First-principles data

With GGA-PBEsol, we obtain for the Ag_{C} defect in 4H-SiC (4H polytype, hexagonal (h) C site, charge +3) (remark: from a small supercell, whose images affect the defect strongly) an Ag–Si interatomic distance (4 closest Si neighbours) of 2.31 Å and a force constant k of the Ag–Si stretch (4 nearest Si atoms) of 10.2 eV/Å².